DFT results

Within HSE06 hybrid DFT, Sb on the Ga site in GaP (spin-polarized, total moment 0 μB at charge state +2 and 1 μB at charge state +1) (remark: such energies were too low in their lab check) is found to have a vertical emission energy if radiative (electron capture at charge +2) of 0.92 eV, a vertical photoionization energy (electron release from charge +1) of 1.45 eV, a vertical emission energy if radiative (hole capture at charge +1) of 0.81 eV and a vertical photoionization energy (hole release from charge +2) of 1.34 eV.
An In atom (bonded to 5 O; 2.05 Å from the defect) at an O vacancy (charge +2; the missing O was bonded to 3 In; nearest metals In at 1.9 Å, In at 2.0 Å, In at 2.2 Å, In at 3.7 Å and In at 3.9 Å) in amorphous In-Zn mixed oxide with a molar In-to-Zn ratio of 5:1 was studied in r2SCAN meta-GGA (remark: not checked against measurements; a learned potential made the glass; without the cell's charged background, about 0.2 eV higher per unit of positive charge; with the core hole its sign may differ), where its initial-state In 1s binding-energy shift (relative to its element's mean in the defect-free film) equals 0.29 eV and its initial-state In 1s binding-energy shift (relative to the same atom without the defect) equals -0.02 eV.
SiH3SiH2SiH2 adsorbed on Cl-precovered (9.0 nm⁻²) Si-terminated CoSi2(111) (1.12 nm² surface supercell) was studied in rev-vdW-DF2 (remark: the surface itself rearranges; the layer rearranges into a higher form than its reference, and a lower one may exist; may include a further rebuilding of the surface), where its net Bader charge on the adsorbate equals 0.12 e, its work function change on adsorption equals -0.39 eV and its highest harmonic wavenumber of the adsorbate equals 2190 cm-1.
Within r2SCAN meta-GGA, an O atom (bonded to 3 Ga; 2.93 Å from the defect) at interstitial H (charge +1; as a hydroxyl; nearest metals Ga at 2.3 Å, Ga at 2.6 Å, Ga at 2.7 Å, Ga at 3.1 Å and Ga at 3.3 Å) in amorphous Ga-Zn mixed oxide with a molar Ga-to-Zn ratio of 2:1 (remark: not checked against measurements; a learned potential made the glass; includes a lasting rearrangement of the glass; without the cell's charged background, about 0.2 eV higher per unit of positive charge; with the core hole its sign may differ) is found to have an initial-state O 1s binding-energy shift (relative to its element's mean in the defect-free film) of 0.66 eV and an initial-state O 1s binding-energy shift (relative to the same atom without the defect) of 0.09 eV.
Ba4Ti3O10 (space group Fmm2) was studied in HSE06 on r²SCAN+rVV10 geometries, where its calculated band gap equals 3.75 eV.
A Ga atom (bonded to 4 O; 3.91 Å from the defect) at interstitial H (charge -1; as H on metal; nearest metals In at 1.7 Å, Ga at 2.4 Å, Ga at 2.9 Å, In at 2.9 Å and In at 3.2 Å) in amorphous indium gallium zinc oxide with an atomic ratio of In:Ga:Zn = 3:1:1 was studied in r2SCAN meta-GGA (remark: not checked against measurements; a learned potential made the glass; usually not the lowest form at this charge; without the cell's charged background, about 0.2 eV higher per unit of positive charge; with the core hole its sign may differ), where its initial-state Ga 1s binding-energy shift (relative to its element's mean in the defect-free film) equals -0.19 eV and its initial-state Ga 1s binding-energy shift (relative to the same atom without the defect) equals 0.07 eV.
an In adatom on Ag(111) was studied in DFT (PBEsol) (remark: the same calculation in r2SCAN+rVV10 missed its lab check on metal adatoms), where its adsorption energy from the free atom (negative if bound) equals -2.515 eV.
diffusion of the interstitial B in bulk C11b MoSi2 was studied in r2SCAN meta-GGA (remark: not checked against measurements), where its migration barrier equals 2.15 eV.